{"compound": "a-InGaZnO4 obtained at a quenching rate of 270 K ps⁻¹", "system": "In atom (bonded to 4 O and 1 H; to 5 O without the defect; 2.23 Å from the defect) at an O vacancy holding one H (charge +1; as H on metal; the missing O was bonded to 2 In, 1 Ga and 1 Zn; nearest metals Ga at 1.8 Å, In at 2.2 Å, In at 2.3 Å, Zn at 2.4 Å and In at 3.6 Å)", "method": "DFT-r2SCAN", "remark": "such values missed their lab check, which had only other elements; a learned potential made the glass; the sign means little, as η is near 1", "C_Q (e²qQ/h) of ¹¹⁵In [MHz]": -122, "asymmetry η_Q of the quadrupole coupling tensor": 0.97}